Computed values

With HSE06, we obtain for Mg2C3 (space group Pnnm) a strong-absorption onset (α = 10 μm⁻¹) of 3.813 eV, a reflectance at 589 nm of 17.51 %, a refractive index n (λ = 589 nm) of 2.439, an extinction coefficient at 589 nm of 0.000, a refractive index n (λ = 193 nm) of 1.682 and an extinction coefficient at 193 nm of 1.555.
With PBEsol, we obtain for BaLaFeTiO₆ (space group I4̄) (remark: not the ground state) a strong-absorption onset (α = 10 μm⁻¹) of 1.959 eV, a reflectance at 589 nm of 28.33 %, a refractive index n (λ = 589 nm) of 3.120, an extinction coefficient at 589 nm of 0.662, a refractive index n (λ = 193 nm) of 2.076 and an extinction coefficient at 193 nm of 0.907.
With HSE06, we obtain for KCN (potassium cyanide) (space group Cc) (at 0.5 GPa) a strong-absorption onset (α = 10 μm⁻¹) of 7.694 eV, a reflectance at 589 nm of 4.168 %, a refractive index n (λ = 589 nm) of 1.513, an extinction coefficient at 589 nm of 0.000, a refractive index n (λ = 193 nm) of 1.703 and an extinction coefficient at 193 nm of 0.000. When KCN (cubic, Fm-3m) at ambient pressure is measured, the refractive index is 1.41 (at 589 nm).
Calculations on LuSiNO2 (space group Imma) with HSE06 yield a strong-absorption onset (α = 10 μm⁻¹) of 6.120 eV, a reflectance at 589 nm of 13.79 %, a refractive index n (λ = 589 nm) of 2.181, an extinction coefficient at 589 nm of 0.000, a refractive index n (λ = 193 nm) of 2.871 and an extinction coefficient at 193 nm of 0.279.
Calculations on Mg₂PbZnTe₄ (space group Pm) with PBEsol yield a strong-absorption onset (α = 10 μm⁻¹) of 1.853 eV, a reflectance at 589 nm of 38.42 %, a refractive index n (λ = 589 nm) of 4.028, an extinction coefficient at 589 nm of 0.941, a refractive index n (λ = 193 nm) of 1.138 and an extinction coefficient at 193 nm of 2.166.
With PBEsol, we obtain for PbZn₅S₄Te₂ (space group R3) a strong-absorption onset (α = 10 μm⁻¹) of 2.590 eV, a reflectance at 589 nm of 28.13 %, a refractive index n (λ = 589 nm) of 3.253, an extinction coefficient at 589 nm of 0.130, a refractive index n (λ = 193 nm) of 1.699 and an extinction coefficient at 193 nm of 2.200.
Calculations on BeCu2GeS4 (space group Fmm2) with B3PW91 yield a strong-absorption onset (α = 10 μm⁻¹) of 2.889 eV, a reflectance at 589 nm of 22.60 %, a refractive index n (λ = 589 nm) of 2.812, an extinction coefficient at 589 nm of 0.036, a refractive index n (λ = 193 nm) of 2.782 and an extinction coefficient at 193 nm of 1.496.
Calculations on Y₂Se₃ (yttrium(III) selenide) (space group P3̄m1) (+1.5% shear strain between [1-100] and [0001]) with HISS yield a strong-absorption onset (α = 10 μm⁻¹) of 3.045 eV, a reflectance at 589 nm of 25.61 %, a refractive index n (λ = 589 nm) of 3.049, an extinction coefficient at 589 nm of 0.000, a refractive index n (λ = 193 nm) of 2.229 and an extinction coefficient at 193 nm of 2.122.
Calculations on GaBr₂ (gallium dibromide) (space group C2/m) with rev-vdW-DF2 yield a strong-absorption onset (α = 10 μm⁻¹) of 2.646 eV, a reflectance at 589 nm of 18.28 %, a refractive index n (λ = 589 nm) of 2.494, an extinction coefficient at 589 nm of 0.017, a refractive index n (λ = 193 nm) of 1.819 and an extinction coefficient at 193 nm of 1.043.
Calculations on BaZrO₃ (barium zirconate) (space group I4/mcm) (+4.5% shear strain between [100] and [001]) with HSE06 yield a strong-absorption onset (α = 10 μm⁻¹) of 5.392 eV, a reflectance at 589 nm of 13.30 %, a refractive index n (λ = 589 nm) of 2.148, an extinction coefficient at 589 nm of 0.000, a refractive index n (λ = 193 nm) of 2.781 and an extinction coefficient at 193 nm of 0.596.
With PBEsol, we obtain for MgGa₂SiO₆ (space group R3) a strong-absorption onset (α = 10 μm⁻¹) of 4.885 eV, a reflectance at 589 nm of 11.01 %, a refractive index n (λ = 589 nm) of 1.993, an extinction coefficient at 589 nm of 0.000, a refractive index n (λ = 193 nm) of 2.246 and an extinction coefficient at 193 nm of 0.451.
With PBEsol, we obtain for BaLu2PdO5 (space group P4/mbm) a strong-absorption onset (α = 10 μm⁻¹) of 3.133 eV, a reflectance at 589 nm of 21.45 %, a refractive index n (λ = 589 nm) of 2.724, an extinction coefficient at 589 nm of 0.049, a refractive index n (λ = 193 nm) of 2.242 and an extinction coefficient at 193 nm of 1.225.
Calculations on Hg₃CdS₄ (space group P4̄3m) with r2SCAN yield a strong-absorption onset (α = 10 μm⁻¹) of 1.962 eV, a reflectance at 589 nm of 24.60 %, a refractive index n (λ = 589 nm) of 2.850, an extinction coefficient at 589 nm of 0.545, a refractive index n (λ = 193 nm) of 2.051 and an extinction coefficient at 193 nm of 1.626.
With LAK, we obtain for SnO (space group Pca21) a strong-absorption onset (α = 10 μm⁻¹) of 3.027 eV, a reflectance at 589 nm of 21.93 %, a refractive index n (λ = 589 nm) of 2.762, an extinction coefficient at 589 nm of 0.000, a refractive index n (λ = 193 nm) of 1.522 and an extinction coefficient at 193 nm of 1.210. Experimentally, SnO (P4/nmm) has a refractive index of 2.78 (at 589 nm).
With SCAN, we obtain for BaAg2GeSSe3 (space group Cm) a strong-absorption onset (α = 10 μm⁻¹) of 2.237 eV, a reflectance at 589 nm of 28.21 %, a refractive index n (λ = 589 nm) of 3.234, an extinction coefficient at 589 nm of 0.302, a refractive index n (λ = 193 nm) of 2.030 and an extinction coefficient at 193 nm of 1.754.
With PBE0-1/3, we obtain for MgCd2HgS4 (space group I-42m) (+0.8% uniaxial strain along [100]) a strong-absorption onset (α = 10 μm⁻¹) of 4.139 eV, a reflectance at 589 nm of 14.21 %, a refractive index n (λ = 589 nm) of 2.210, an extinction coefficient at 589 nm of 0.000, a refractive index n (λ = 193 nm) of 2.362 and an extinction coefficient at 193 nm of 0.682.